Simulation summary

the gas-phase dissociative ionization e⁻ + InO → In⁺ + O + 2 e⁻ / r2SCAN-D4//ωB97X-D3(BJ) (remark: not checked against measurements) / Eth (thermochemical, 0 K) 9.39 eV
zinc blende aluminum arsenide, phosphorus-for-aluminum substitution / DFT-r2SCAN / QTAIM charge of the P atom with the defect in the +2 charge state -0.09 e / QTAIM charge of the P atom with the defect in the +1 charge state -0.02 e / QTAIM charge of the P atom with the defect in the 0 charge state 0.03 e / QTAIM charge of the P atom with the defect in the -1 charge state -0.19 e
gas-phase dissociative electron attachment e⁻ + BCl(NEt2) → BCl⁻ + NEt2 / r2SCAN-D4//ωB97X-D3(BJ) (remark: not checked against measurements) / Eth (thermochemical, 0 K) 3.62 eV
N_i (intralayer) in free-standing monolayer 2H-MoSe₂ / DFT-HSE06 (remark: the same atoms are lower as another defect; such sites, shapes and spins missed their lab check) / nearest-neighbour N–Mo distance in charge state -1 1.94 Å / net atomic charge of N from Bader analysis, charge state -1 -1.24 e
the product complex of the gas-phase ligand exchange MoO2Cl2 + AlH3 → MoH(O)2Cl + AlH2Cl, singlet / ωB97X-D3(BJ) / entropy relative to the separated reactants at 298 K and 1 bar -148.2 J/(mol K) / bond length d_O–Al of the additional bond between the two reacting species 1.82 Å / MBO of the extra O–Al bond between the two reactants 0.72 / sum of Hirshfeld atomic charges Σq over the fragment from reactant 1 -0.01 e
Zr5CSb3 (space group P63/mcm), r2SCAN structure / LAK / ρ₀λ product along a (constant mean free path approximation) 34.5 ×10⁻¹⁶ Ω m² / c-axis ρ₀λ figure of merit in the constant-mean-free-path approximation 18.4 ×10⁻¹⁶ Ω m² / ρ0λ from the directionally averaged conductivity in the constant-mean-free-path approximation 26.7 ×10⁻¹⁶ Ω m²
normal-density amorphous SiO₂ generated by bond switching, one Ar atom, at the migration bottleneck of one glass model, inside a ring with 7 Si and 7 O members, centred 2.22 Å from the nearest atom before gas insertion, tightest contact 2.62 Å from guest Ar to host O / r2SCAN+rVV10 (remark: the glass is a bond-switching model) / hop distance over the barrier 5.6 Å / max net atomic shift over the hop (glass atoms only) 0.1 Å / energy barrier for that single jump from its higher-energy side at coarser settings 1.40 eV / diffusion barrier of that individual hop from its more stable site, with coarser settings 1.59 eV
wurtzite gallium nitride (space group P6₃mc), gallium monovacancy, charge -1, spin 1, about Cs symmetry, nucleus: Ga with 4 N at 1.86 to 1.97 Å, 3.87 Å from the atom with the most spin / DFT-HSE06 (remark: the isotropic part lacks core polarization) / ⁶⁹Ga A-tensor eigenvalue of least magnitude -6.45 MHz / intermediate-magnitude principal value of the ⁶⁹Ga hyperfine tensor -6.93 MHz / ⁶⁹Ga principal hyperfine coupling constant (largest in magnitude) -7.10 MHz
the gas-phase reaction HfF2(OH)2 → HfF(OH)2 + F / a collision-limit estimate on ωB97M-V//PBE0-D3(BJ) (remark: not checked against measurements) / log10 of an upper bound on the high-pressure rate constant in s⁻¹ at 200 °C -56.6 / log10 of an upper bound on the high-pressure rate constant in s⁻¹ at 300 °C -43.8 / log10 of an upper bound on the high-pressure rate constant in s⁻¹ at 400 °C -34.9
slab of Pca2_1 Hf₀.₅Zr₀.₅O₂(001) in contact on both sides with the Si face of short-circuited CoSi₂(001) electrodes, 6 cation layers thick, ordered alloy, fluorite-type CoSi₂ strained to match the film, abrupt interfaces, single domain, polarization referenced to cubic fluorite / PBEsol on r2SCAN+rVV10 geometries (remark: the same calculation in r2SCAN+rVV10 missed its lab check; the electrode is strained by up to 5.1%; the film is so thin that its interfaces distort its middle; includes any change in the interface's bonding) / n-type Schottky barrier for P away from the electrode relative to P toward it 0.06 eV
gas-phase reaction Si(CF3)(OMe)3 → Si(OMe)3 + CF3 / a collision-limit estimate on CCSD(T)//PBE0-D3(BJ) (remark: not checked against measurements) / log10 of an upper bound on the high-pressure rate constant in s⁻¹ at 200 °C -23.8 / log10 of an upper bound on the high-pressure rate constant in s⁻¹ at 300 °C -16.3 / log10 of an upper bound on the high-pressure rate constant in s⁻¹ at 400 °C -10.9
clean Cu(100), ordered monolayer of the carboxylic acid C13H26O2 (R-COOH → RCOO* + ½ H2, R = dodecyl), grafting density 4.51 molecules/nm², 2 per simulation cell / rev-vdW-DF2 (remark: not checked against measurements) / energy of reaction per attached molecule starting from the unfunctionalised substrate and the gas (negative if downhill) -1.88 eV / monolayer formation energy per unit area from the uncoated surface and the gas (negative if favourable) -8.5 eV/nm² / work function of the bare surface 4.81 eV
NbRh (space group Pmma), r²SCAN geometry, b < c < a setting / DFT-HSE06 / Fermi velocity averaged over the Fermi surface 5.72 ×10⁵ m/s
V_O in a-In-Ga-Zn-O (In:Ga:Zn = 4:1:1), 174-atom supercell, sample 7 / HSE06 (relaxed in HSE06) (remark: a learned potential made the glass; not checked against measurements; the RPA puts such levels lower in energy; corrected for the glass's own relaxation) / energy separation EC − ET for the +2/0 transition between the lowest-energy sites of the two charge states -0.36 eV
TiO₂ in the rutile structure with Ga on 1 of the Ti sites and H on 1 of the interstitial sites in 8 formula units, stress-free P1 phase, most stable arrangement tested, ideal rutile frame with a ≤ b, single-domain state at fixed strain and 0 K / DFT-PBEsol (remark: the same calculation in r2SCAN+rVV10 missed its lab check; a very soft mode makes the permittivity uncertain along one axis; the cell is polar, so this may be a frozen ferroelectric's response; undoped rutile TiO2 comes out much too soft) / directionally averaged static relative permittivity εr 283 / static dielectric constant along a 306 / static relative permittivity along the b axis 328 / c-axis static dielectric constant 214
gas-phase reaction SeH(SH) → Se + H2S / PBE0-D3(BJ) (remark: not checked against measurements; the saddle lies below the separated products; the products need a change of spin) / HTS − H_reactants at 298 K, single step 154.8 kJ/mol / entropy of activation at 298 K and 1 bar (one step) -3 J/(mol K)